Compound  Case  Method  Remark  Solution energy, taking up bixbyite Y2O3 and H2O and giving off monoclinic HfO2 [eV per Y]
free-standing Hf0.5Zr0.5O2 slab (parent phase: polar orthorhombic Pca21, orientation: (100), cation layers: 6)  polar axis c, Hf and Zr in alternate planes, 1×2 cell, bare, doped with 1 Y for Hf and 1 interstitial H per 51 Å² cell, dopants in the second cation layer at the face with the lower vacuum level before doping  one-shot HSE06 on r²SCAN+rVV10 orbitals and geometries  not checked against measurements; includes a move of the H to the surface  -0.810